Formula	Symmetry	Functional	Remark	Result
Sc2AlN3	Cmcm	PET-OMat-S (machine-learned potential)	without LO-TO splitting	top optical phonon 646 cm-1
BaYIn₂	P4/mmm, #123	r2SCAN+SOC	doubtful: it includes the strain energy of another functional's geometry	energy of formation -0.6 eV/atom
Sr₄CoAu	P4/mmm, #123	DFT (PBEsol)	-	volume 33 Å³/atom
MgGaAl	Imma	r2SCAN+SOC	-	density of states within about 0.2 eV of the Fermi level 0.338 states/eV per atom